{"compound": "CdNi6Ta", "space_group": "P4/mmm", "method": "LDA (VWN)", "average DOS within approximately ±0.2 eV of the Fermi level [states/eV per atom]": 0.878}
{"compound": "ordered SnSSe0.25Te0.75", "space_group": "P3m1", "system": "ε_biax = -1% in the (0001) plane", "method": "r2SCAN+D3(BJ)", "unit-cell edge length a [angstrom]": 3.800, "lattice constant c [angstrom]": 25.46, "mass per unit volume [g/cm3]": 5.553, "average nearest-neighbor distance [angstrom]": 2.700, "distance from tin to the closest atom in its first coordination shell [angstrom]": 2.606, "largest Sn–ligand distance in the first coordination shell [angstrom]": 2.893}